{"compound": "hexagonal Ba2Na2CS", "space_group": "P-6m2", "method": "DFT (PBEsol)", "energy of formation [eV per atom]": -0.12}
{"compound": "orthorhombic CoPt2NiAl4", "space_group": "Amm2", "method": "BLYP", "remark": "doubtful: it includes the strain energy of another functional's geometry", "energy of formation [eV per atom]": -0.76}
{"compound": "trigonal InGa2As2Sb", "space_group": "P3m1", "method": "DFT (PBE)", "energy of formation [eV per atom]": -0.19}
{"compound": "monoclinic GeBi2S2Te2", "space_group": "Cm", "method": "MACE-MPA-0 (machine-learned potential)", "energy of formation [eV per atom]": -0.16}
{"compound": "Ti4Hf2C5", "space_group": "R-3m", "method": "DFT (PBEsol)", "energy of formation [eV per atom]": -0.69}
{"compound": "rhombohedral GeInSbS4", "space_group": "R3m", "method": "MACE-MPA-0 (machine-learned potential)", "remark": "doubtful: it includes the strain energy of another functional's geometry", "energy of formation [eV per atom]": -0.30}
{"compound": "PbHgI4", "space_group": "P3m1", "method": "PBE+D3(BJ)", "energy of formation [eV per atom]": -0.75}
{"compound": "orthorhombic Hf2GeSiO8", "space_group": "Pmmm", "method": "DFT-LDA", "remark": "doubtful: it includes the strain energy of another functional's geometry", "energy of formation [eV per atom]": -3.05}
{"compound": "cubic BaSrZrTiO6", "space_group": "F-43m", "method": "DFT (PBEsol)", "energy of formation [eV per atom]": -3.31}
{"compound": "cubic LiMgPdHg", "space_group": "F-43m", "method": "r2SCAN meta-GGA", "energy of formation [eV per atom]": -0.45}
{"compound": "rhombohedral Cd2SnGeO6", "space_group": "R3", "method": "DFT-LDA", "remark": "doubtful: it includes the strain energy of another functional's geometry", "energy of formation [eV per atom]": -1.74}
{"compound": "trigonal Pb2V2Te5", "space_group": "P-3m1", "method": "r2SCAN+rVV10", "remark": "doubtful: it includes the strain energy of another functional's geometry", "energy of formation [eV per atom]": -0.38}